{"formula": "CaZr₂Ir₂", "sg": "I4/mmm", "xc": "rev-vdW-DF2", "mean atomic volume [Å³/atom]": 22}
{"formula": "TaRh₂Cu", "sg": "Fm3̄m", "xc": "GGA-PBEsol", "mean atomic volume [Å³/atom]": 14}
{"formula": "Sr₂MgS₃", "sg": "P3̄m1", "xc": "PET-OMat-S (machine-learned potential)", "mean atomic volume [Å³/atom]": 24}
{"formula": "HfZrIn", "sg": "I4mm", "xc": "HSE", "mean atomic volume [Å³/atom]": 22}
{"formula": "Mg₂Pd₃Sb", "sg": "P3̄m1", "xc": "GGA-PBEsol", "mean atomic volume [Å³/atom]": 16}
{"formula": "Cd₃S₂Se", "sg": "R3m", "xc": "PET-OMat-S (machine-learned potential)", "mean atomic volume [Å³/atom]": 27}
{"formula": "Ru₂CuAl₃", "sg": "Cmmm", "xc": "GGA-PBEsol", "mean atomic volume [Å³/atom]": 13}
{"formula": "SrCa2LiN", "sg": "P4/mmm", "xc": "GGA-PBEsol", "mean atomic volume [Å³/atom]": 26}
{"formula": "Cd₄LaY", "sg": "F4̄3m", "xc": "GGA-PBEsol", "mean atomic volume [Å³/atom]": 24}
{"formula": "AgZrRuRh", "sg": "F4̄3m", "xc": "PET-OMat-S (machine-learned potential)", "mean atomic volume [Å³/atom]": 17}
{"formula": "CdZn3Se2Te2", "sg": "Cm", "case": "+1.2% biaxial strain in the (001) plane", "xc": "Stillinger-Weber (force field)", "mean atomic volume [Å³/atom]": 27}
{"formula": "ordered In₀.₄Al₀.₆P", "sg": "I4̄m2", "case": "P = 1 GPa", "xc": "DFT-LDA", "mean atomic volume [Å³/atom]": 22}
{"formula": "ordered AgIn₀.₅Al₀.₅Se₂", "sg": "I4̄", "xc": "HSE", "mean atomic volume [Å³/atom]": 27}
{"formula": "LiCaP", "sg": "P63/mmc", "xc": "GGA-PBEsol", "mean atomic volume [Å³/atom]": 19}
{"formula": "Cd₄PbS₃Se₂", "sg": "Imm2", "xc": "r²SCAN", "mean atomic volume [Å³/atom]": 29}
{"formula": "ScZnNiIn", "sg": "F4̄3m", "xc": "HSE", "mean atomic volume [Å³/atom]": 16}